DFT results

PBEsol run on theta-TaN (space group P-6m2), Ga migration by the vacancy mechanism, path: the lowest for long-range travel within one plane, on Ta's site, paired with a vacancy of Ta (remark: not checked against measurements) finished: migration energy barrier = 3.10 eV
RPBE run on rhodium silicide (space group Pnma, orthorhombic), vacant silicon site (VSi) (remark: the same calculation in r2SCAN missed its lab check on diffusion in compounds) finished: energy barrier for migration in the a direction, E_m = 1.57 eV, E_a for diffusion ∥ a, including the formation energy, stoichiometric material at 300 °C = 3.53 eV, activation energy for migration along [010] = 0.83 eV, activation energy for diffusion along b (formation + migration), stoichiometric crystal at 300 °C = 2.79 eV, activation energy for migration along [001] = 1.57 eV, c-axis diffusion activation energy Q, E_f + E_m, stoichiometric composition at 300 °C = 3.53 eV
PBEsol run on diffusion of the Al vacancy along the metastable form of the Σ5 (310)[001] symmetric tilt grain boundary in θ-CuAl2 (remark: not checked against measurements; metastable, as the host can rebuild around the defect) finished: diffusion barrier along [001] = 0.49 eV, diffusion barrier along [1-30] = 1.00 eV, lowest-direction migration energy relative to bulk = -0.03 eV, migration barrier in the easiest direction minus the bulk's, plus the segregation energy = -1.12 eV
r2SCAN run on diffusion of the Ni vacancy along the (110) twin boundary in MnP-type NiSi (remark: not checked against measurements) finished: diffusion barrier along [001] = 1.82 eV, diffusion barrier along [1-10] = 1.82 eV, lowest-direction migration energy relative to bulk = -0.30 eV, migration barrier in the easiest direction minus the bulk's, plus the segregation energy = -0.74 eV
PBEsol run on β-Si3N4 (space group P63/m), Pd migration by the interstitial mechanism, path: the lowest for long-range travel along one line, charge 0 (remark: not checked against measurements) finished: migration energy barrier = 0.30 eV, migration volume ΔV_m = ∂E_m/∂P = 0.1 Å³, biaxial strain sensitivity of the activation energy for migration, (001) plane, tension positive = -24 meV/%, slope of the hopping barrier versus tensile strain for uniaxial loading along [100] = -7 meV/%
RPBE run on Ni5Al3 (space group Cmmm, orthorhombic), substitutional Al on the Ni sublattice paired with a single Ni vacancy, with lattice parameters ordered a < b (remark: the same calculation in r2SCAN missed its lab check on diffusion in compounds; a lower path may exist) finished: energy barrier for migration in the a direction, E_m = 1.98 eV, E_a for diffusion ∥ a, including the formation energy, stoichiometric material at 300 °C = 3.28 eV, diffusion barrier along [100] with the lowest metastable state along the pathway as the energy zero = 1.86 eV, activation energy for migration along [010] = 1.98 eV, activation energy for diffusion along b (formation + migration), stoichiometric crystal at 300 °C = 3.28 eV, migration energy along b, referenced to the lowest-energy metastable state on the migration path = 1.86 eV
RPBE run on diffusion of the Sc self-interstitial along the Σ11 (113)[1-10] symmetric tilt grain boundary in L12 Al3Sc (remark: not checked against measurements; a path might leave an antisite behind; may depend on the cell's width) finished: diffusion barrier along [33-2] = 2.53 eV
RPBE run on Nb adatom on the Si-terminated C40 NbSi2(10-10) surface, surface atoms displaced to the lowest-energy structure found in the as-cut cell (remark: the same calculation in r2SCAN missed its lab check on pure metals' adatoms; its lowest form is Nb on Si's site plus Si adatom; a lower path may exist) finished: migration energy barrier transverse to [010] = 1.84 eV, Q_⊥ (E_f + E_m) for diffusion perpendicular to [010], stoichiometric crystal at 300 °C = 3.19 eV, energy of the saddle point for diffusion perpendicular to [010] with respect to the unreconstructed defect = 1.38 eV
r2SCAN run on rhenium (space group P6_3/mmc, hexagonal), vacancy-assisted silicon migration, substituting for Re, as a complex with a vacant Re site (remark: not checked against measurements) finished: migration barrier in all three dimensions = 1.57 eV, highest saddle-point energy for solute jumps, relative to the most stable solute–vacancy pair = 1.00 eV, binding energy of the solute–vacancy pair (positive values mean binding) = 0.30 eV
PBEsol run on trinickel silicide (space group Pm-3m, cubic), substitutional Ni on the Si sublattice paired with a single Si vacancy (remark: the same calculation in r2SCAN missed its lab check on diffusion in compounds; uses lower magnetic states in which it wasn't relaxed) finished: migration energy barrier = 1.90 eV, E_a of diffusion including the defect formation energy, stoichiometric compound at 300 °C = 5.37 eV, E_m relative to the lowest metastable minimum on the path = 1.81 eV
PBEsol run on zinc oxide, interstitial magnesium diffusion, path: the lowest for long-range travel within one plane, charge +2 (remark: not checked against measurements) finished: migration energy barrier = 0.84 eV
r2SCAN run on molybdenum (space group Im-3m, cubic), vacancy-assisted nickel migration, substituting for Mo, as a complex with a vacant Mo site (remark: not checked against measurements) finished: migration barrier in all three dimensions = 1.23 eV, highest saddle-point energy for solute jumps, relative to the most stable solute–vacancy pair = 0.76 eV, binding energy of the solute–vacancy pair (positive values mean binding) = 0.30 eV
r2SCAN run on Al vacancy on Al/Pt-terminated fluorite PtAl2(110), unreconstructed (remark: this method missed its lab check on pure metals' adatoms; this ideal face wouldn't be stable in equilibrium) finished: diffusion barrier E_m along [-110] = 0.86 eV, E_f + E_m, diffusion ∥ [-110], stoichiometric, 300 °C = 1.91 eV, migration energy barrier transverse to [-110] = 0.78 eV, Q_⊥ (E_f + E_m) for diffusion perpendicular to [-110], stoichiometric crystal at 300 °C = 1.83 eV
PBEsol run on palladium silicide (space group P-62m, hexagonal), palladium self-interstitial (Pd(i)) (remark: the same calculation in r2SCAN missed its lab check on diffusion in compounds; the crystal distorts easily, so it may depend on the cell) finished: E_m in the basal plane = 0.21 eV, activation energy for diffusion in the basal plane (formation + migration), stoichiometric crystal at 300 °C = 1.09 eV, activation energy for migration along [001] = 1.48 eV, c-axis diffusion activation energy Q, E_f + E_m, stoichiometric composition at 300 °C = 2.36 eV
PBEsol run on V_Al at the fcc Al(111) surface, unreconstructed (remark: the same calculation in r2SCAN missed its lab check on pure metals' adatoms) finished: migration energy barrier = 0.51 eV, activation energy of diffusion, formation plus migration = 1.15 eV
PBEsol run on the Al adatom on Al-terminated L10 TiAl(001), ideal cut, lowest-energy termination (remark: the same calculation in r2SCAN missed its lab check on pure metals' adatoms) finished: migration energy barrier = 0.86 eV, Arrhenius activation energy for diffusion (formation + migration), stoichiometric material at 300 °C = 1.52 eV